## Si(100)-(2×1), with one Cl on each dimer atom, etch step (*Si)2(*SiCl)GeCl + HCl(g) → (*Si)(*SiCl)GeCl2 + *SiH (HCl breaking the Ge-Si back bond; Ge in place of the reacting Si atom), 1.18 nm² cell
transition-state theory on RPBE//r2SCAN+rVV10 results
remark: r2SCAN+rVV10 missed its lab check on barriers; a lower path may exist
log10 of the gas-surface reaction rate per open site in s⁻¹ at 1 Torr and 25 °C, gas phase as the initial state: -35.5
log10 of the gas-surface reaction rate per open site in s⁻¹ at 1 Torr and 250 °C, gas phase as the initial state: -19.0
log10 of the gas-surface reaction rate per open site in s⁻¹ at 1 Torr and 600 °C, gas phase as the initial state: -10.2